MgZn2S2Se (space group No. 119), +2.25% shear strain between [110] and [001]
functional: DFT (PBEsol)
strain energy Es: 1.208 meV per atom
τ_shear: 0.801 GPa